DFT results

| crystal | symmetry | theory | result |
|---|---|---|---|
| ZrNi2P2 | P-3m1 | r²SCAN | largest spin moment within a sphere 0.22 μB |
| Ba3CrTi2O9 | C2/m | r²SCAN+U | largest spin moment within a sphere 1.72 μB |
| Cr2GeN | R-3m | r²SCAN | largest spin moment within a sphere 2.32 μB |
| Tl3Ce2ZrSe6 | C2/m | r²SCAN+rVV10 | largest spin moment within a sphere 1.06 μB |
| AgV2S4 | P3m1 | r²SCAN+rVV10 | largest spin moment within a sphere 0.76 μB |
| ZrCoH3 | Cmcm | r²SCAN | largest spin moment within a sphere 1.17 μB |
| K2Fe3(P2O7)2·2H2O | P21/c | r²SCAN+U | largest spin moment within a sphere 3.52 μB; mean spin splitting in the top 1 eV of filled states 0.001 eV; mean spin splitting in the bottom 1 eV of empty states 0.003 eV; best other order less best altermagnet 0.0 meV per magnetic atom |
| Tl2Mn2VSe4 | C2/m | r²SCAN | largest spin moment within a sphere 4.01 μB |